{"formula": "magnesium zinc oxide MgZn7O8", "sg": "Pm", "case": "uniaxial ε_[001] = -1.5%, ε⊥ = 0", "xc": "DFT-PBE", "me* [m_e]": 0.18}
{"formula": "manganese pyrophosphate", "sg": "P21/c", "case": "(001) biaxial strain, ε = -0.8%", "xc": "RPBE", "remark": "not the ground state", "me* [m_e]": 3.50}
{"formula": "calcium zirconate", "sg": "Pm-3m", "case": "using the CaTiO3 cell parameters", "xc": "WC", "me* [m_e]": 0.44}
{"formula": "Ga2Al2BP5", "sg": "R3m", "xc": "DFT-PBE", "me* [m_e]": 0.22}
{"formula": "yttrium tantalate", "sg": "P-4m2", "xc": "BLYP", "remark": "doubtful", "me* [m_e]": 0.68}
{"formula": "indium aluminum nitride InAlN2", "sg": "P3m1", "case": "+1% biaxial strain parallel to (0001), zero out-of-plane strain", "xc": "LAK", "me* [m_e]": 0.19}
{"formula": "SnSi5C6", "sg": "P3m1", "case": "(0001) biaxial strain, ε = -4.5%", "xc": "GFN1-xTB (tight binding)", "me* [m_e]": 1.09}
{"formula": "lanthanum bismuth gallium oxide LaBiGa2O6", "sg": "P4/mmm", "case": "at p = 9 GPa", "xc": "DFT-PBE", "remark": "doubtful", "me* [m_e]": 0.43}
{"formula": "beryllium zinc sulfide BeZn3S4", "sg": "P3m1", "xc": "DFT (LDA)", "me* [m_e]": 0.20}
{"formula": "Sr2ZrHfO6", "sg": "P4mm", "xc": "DFT-PBE", "me* [m_e]": 0.59}
{"formula": "MgZnSi2O6", "sg": "C2/c", "case": "+2.25% shear, axes [100] and [010]", "xc": "DFT-r2SCAN", "me* [m_e]": 0.47}
{"formula": "SiO2", "sg": "Ima2", "case": "+1.5% biaxial strain in the (001) plane", "xc": "revPBE+D3", "remark": "doubtful: it relaxed to a cell whose proportions differ from the given one's by over 8%", "me* [m_e]": 1.21, "experiment": "SiO2 (amorphous): electron mass = 0.5 m_e (film, tunnelling effective mass, thermally grown thin oxide, Fowler-Nordheim tunnelling)"}
{"formula": "PbGeSiN4", "sg": "Pm", "case": "using the SnGeSiN4 cell parameters", "xc": "DFT-PBEsol", "me* [m_e]": 0.23}
{"formula": "HfTi3N4Cl4", "sg": "Cmm2", "xc": "PBE+D3(BJ)", "remark": "doubtful", "me* [m_e]": 0.43}
{"formula": "HgCdSnSe2S2", "sg": "C2", "xc": "DFT-PBEsol", "me* [m_e]": 0.12}
{"formula": "rock-salt magnesium oxide", "xc": "DFT-PBEsol", "me* [m_e]": 0.34}